Relaxed structures from a DFT study of the aqueous oxidation of the Ge-Si bond of Ge(SiH3)(OH)2-SiH3 (a cluster model of SiGe) by H2O2 with HCl; 3 further explicit waters, its parts already together, multistep oxidation

They can include metastable forms and fragments. Learned potentials proposed many of the starting structures.

An intermediate (1 Cl, 1 Ge, 17 H, 7 O and 2 Si atoms, singlet), relaxed in B3LYP-D4 in a continuum of water:
28
pbc="F F F"
O 0.48 0.736 -2.416
Ge -0.372 0.667 -0.097
O -1.026 0.501 1.794
Si 0.773 2.762 0.157
Si -2.343 -0.028 -1.27
O 0.711 -0.844 -0.004
O 2.08 -0.599 0.377
Cl 1.633 0.497 3.161
O 3.129 0.435 -1.978
O -2.277 -1.701 2.248
O -0.459 -3.165 0.891
H -1.711 -2.337 1.734
H -1.555 -0.356 1.995
H 2.23 2.535 0.069
H 0.309 3.614 -0.964
H 0.39 3.358 1.455
H -3.48 -0.105 -0.323
H -2.053 -1.357 -1.856
H -2.604 0.975 -2.325
H 1.469 0.649 -2.393
H -0.233 0.505 2.411
H 0.293 1.536 -2.931
H 3.548 -0.297 -2.456
H 2.93 0.078 -1.085
H 2.019 -0.308 1.335
H -3.149 -1.721 1.823
H -0.764 -3.646 0.107
H 0.032 -2.385 0.539

The products' complex (1 Cl, 1 Ge, 17 H, 7 O and 2 Si atoms, singlet), relaxed in B3LYP-D4 in a continuum of water:
28
pbc="F F F"
O -0.92 0.677 -0.327
Ge 0.056 -0.634 0.382
O 0.777 0.153 1.954
Si -0.922 -2.749 0.951
Si 2.57 0.34 -1.367
O 1.485 -0.704 -0.669
O 0.195 -2.075 -3.064
Cl -1.489 -0.275 3.746
O 1.545 2.554 1.699
O -1.362 0.25 -3.021
O -2.969 1.147 1.355
H -0.36 -1.262 -3.094
H 1.092 1.141 1.86
H -2.366 -2.509 1.139
H -0.243 -3.222 2.174
H -0.653 -3.631 -0.206
H 3.338 -0.444 -2.36
H 3.482 0.888 -0.335
H 1.86 1.455 -2.039
H -1.717 0.894 0.236
H 0.083 0.091 2.703
H -1.244 0.482 -2.07
H 1.098 2.957 0.935
H 2.492 2.594 1.486
H 0.77 -1.928 -2.295
H -0.934 0.969 -3.509
H -3.079 2.089 1.562
H -2.587 0.751 2.174

The reactants' complex (1 Cl, 1 Ge, 17 H, 7 O and 2 Si atoms, singlet), relaxed in B3LYP-D4 in a continuum of water:
28
pbc="F F F"
O 0.348 -0.134 1.964
Ge 0.653 0.228 0.051
O -1.061 0.062 -0.524
Si 2.078 -1.644 -0.481
Si 1.275 2.547 0.138
O 1.155 -0.37 -3.258
O 1.028 0.86 -2.522
Cl -3.176 -1.518 1.193
O -1.892 0.925 2.717
O -1.536 1.477 -2.767
O -0.488 -2.546 2.396
H 0.134 -1.113 2.152
H -1.649 -0.503 0.033
H 3.247 -1.164 -1.25
H 1.305 -2.659 -1.23
H 2.53 -2.211 0.814
H 0.488 3.278 -0.881
H 0.982 3.072 1.494
H 2.725 2.648 -0.15
H 1.82 -0.14 -3.931
H -1.597 0.937 -1.94
H -2.451 0.207 2.332
H -2.062 0.898 3.672
H -0.464 0.366 2.327
H 0.104 1.162 -2.772
H -2.017 0.972 -3.441
H -1.385 -2.388 2.008
H -0.094 -3.249 1.855

An intermediate (1 Cl, 1 Ge, 17 H, 7 O and 2 Si atoms, singlet), relaxed in B3LYP-D4 in a continuum of water:
28
pbc="F F F"
O -0.909 0.999 -1.912
Ge -0.344 -0.07 -0.53
O 0.588 -1.415 -2.13
Si 1.818 0.755 0.083
Si -1.805 -1.908 -0.076
O -0.88 3.698 -0.03
O -1.014 3.629 -1.461
Cl 0.953 -1.976 2.024
O -0.759 0.347 3.233
O 1.954 -3.202 -0.692
O -1.423 1.158 0.813
H -1.752 0.709 -2.295
H 1.139 -0.954 -2.783
H 2.862 -0.269 -0.133
H 2.071 1.906 -0.827
H 1.801 1.242 1.479
H -2.338 -1.803 1.299
H -2.925 -1.761 -1.046
H -1.127 -3.2 -0.31
H 0.066 3.901 0.096
H -0.97 2.643 -1.641
H 1.707 -2.859 0.2
H -0.177 -0.398 2.944
H -0.17 0.953 3.711
H 2.918 -3.103 -0.738
H 1.171 -2.102 -1.695
H -1.257 2.12 0.644
H -1.196 0.96 1.773
